{"formula": "gas-phase reaction Cu(acnac) → Cu + acnac", "case": "acnac: 4-methylamino-3-penten-2-onato", "xc": "r2SCAN-D4//PBE0-D3(BJ)", "remark": "not checked against measurements", "bond dissociation enthalpy at 298 K [kJ/mol]": 348.3}
{"formula": "wurtzite gallium nitride", "case": "Fe interstitial, charge +3, spin 5/2, about C3v symmetry, nucleus: Ga with 4 N at 1.84 to 2.15 Å and 1 Fe at 2.43 Å, 2.43 Å from the atom with the most spin, mean of 3 alike", "xc": "HSE06 hybrid DFT", "quadrupole coupling eQVzz/h of ⁶⁹Ga [MHz]": -54.1, "field-gradient asymmetry η": 0.85, "net spin on the atom (in its Voronoi cell) [electrons]": -0.006, "net s spin on the atom (in its PAW sphere) [electrons]": -0.006, "net p spin on the atom (in its PAW sphere) [electrons]": -0.008, "net d spin on the atom (in its PAW sphere) [electrons]": 0.007}